gas-phase ligand exchange SiH3N(CH3)2 + AlH3 → SiH4 + AlH2(N(CH3)2) by PW6B95-D3(BJ)//ωB97X-D3(BJ) (remark: not checked against measurements) → reaction enthalpy at 298 K -56.5 kJ/mol
the aqueous equilibrium [Ru(H2O)6]³⁺ + C3H3N2⁻ ⇌ [Ru(C3H4N2)(OH)(H2O)4]²⁺ + H2O, ligand, in any protonation state: pyrazole by PBE0-D3(BJ)/SMD//B3LYP-D4 with no outer waters (remark: the same calculation in ωB97M-V/SMD missed its lab check; the method's mean absolute error on like measurements is 8.8 log units) → log10 of the binding constant at 25 °C 36.3
Si(111) with one F bonded to every outermost Si atom, etch step (*Si)2SiF2 + H(g) → (*Si)SiHF2 + *Si• (H• breaking the Si-Si back bond; once the site has reacted with 1 F2), 1.15 nm² cell by r²SCAN+rVV10 (remark: not checked against measurements; an adsorbed atom starts beneath the surface) → reaction energy (from the separated reactants to the product) -1.56 eV
HfO2 in the orthorhombic Pbcn structure with 6.25% Ti substitution on the cation sublattice, clamped to the polar phase's (111) plane at +2% biaxial strain, in its own lowest orientation, one quasi-random Hf30Ti2O64 cell by LDA (remark: not checked against measurements) → energy relative to the polar Pca21 film 74.6 meV per formula unit